According to MS0, a neutral vacancy on the Ge sublattice (site 2 of 7) in Sn3Ge7Si2 [Cm] (36-atom cell, from the pure elements) (remark: doubtful: it includes the strain energy of another functional's geometry) has a formation energy of 1.8 eV.
At the DFT (r2SCAN) level, N substituting for S (site 4 of 5) in Sn3PtS7Se [Cm] (1 in 14) shows a net spin magnetisation per cell of 1 μ_B and a largest single-site spin moment (m_max) of 0.706 μ_B.
According to SCAN+rVV10, the (110) surface of Pd2AuBi [Fm-3m] (4.6 Å film) (remark: doubtful: it includes the strain energy of another functional's geometry) has a surface energy per unit area of 1.0 J m-2.
According to DFT (PBEsol), CaNi2F6 [C2/m] has an average volume per atom of 13 Å3/atom.
According to mBEEF, P substituting for N in calcium nickel nitride [P4_2/mmc] (1 in 8) (remark: doubtful: it includes the strain energy of another functional's geometry) has a ΔE_sub of 1.3 eV.
At the DFT (PBEsol) level, Cl substituting for O in Sn2CN2O [Pccn] (1 in 8) shows a net spin magnetisation per cell of 1 μ_B and a largest single-site spin moment (m_max) of 0.067 μ_B.
At the DFT (r2SCAN) level, a neutral Ti-on-Ni antisite defect (8-fold site) in TiNi2Te3 [P2_1/m] (24-atom cell) shows a N(E) within ~0.4 eV of E_F of 0.578 states/eV per atom.
At the PET-OMat-S (machine-learned potential) level, La4PtNiPd2 [Pmm2] shows a bulk modulus B_0 of 65 GPa.
At the MS-B86bl level, Cs2K2SnGeF12 [C2] (remark: doubtful: it includes the strain energy of another functional's geometry) shows an alloy formation enthalpy from the P312 parent compounds CsKSnF6 and CsKGeF6 of 0.601 meV atom⁻¹.
According to r2SCAN+D3(BJ)-ATM, Sr2Pd2In3 [C2/m] has a ΔE_f of -0.7 eV/atom.
According to DFT (r2SCAN), a neutral vacancy on the Ge sublattice in Ba2ZrGeO6 [Fm-3m] (40-atom cell) (remark: doubtful: the moment doesn't fit the electron count, so bands are partly filled on this k-mesh) has a net spin magnetisation per cell of 3.333 μ_B and a largest single-site spin moment (m_max) of 0.477 μ_B.
At the PBEsol+DMFT level, Sr4Ti2MoRuO12 [I4/mmm] shows a calculated band gap of 0.5 eV.
According to DFT (r2SCAN), the (110) surface of Cs2NaCrF6 [Fm-3m] (12.2 Å film) has a CBM depth below vacuum of 2.2 eV.
At the WC level, Ta substituting for Cu in MgCu2SiS4 [Pmn2_1] (1 in 8) shows a net spin magnetisation per cell of 1.926 μ_B and a largest single-site spin moment (m_max) of 0.821 μ_B.
According to MACE-MPA-0 (machine-learned potential), In2TiFCl4 [P4/mmm] has an average volume per atom of 27 Å3/atom.
According to DFT (PBEsol), In substituting for Pd in YPdAl5 [P4/mmm] (1 in 4) has a N(E) within ~0.4 eV of E_F of 0.351 states/eV per atom.